Simulation summary

According to HSEsol, a neutral bismuth antisite on the antimony site (BiSb) in a sheet of SnBiSbTe4 (28 atoms per supercell) (remark: doubtful) has an E_vac − E_CBM of 4.39 eV.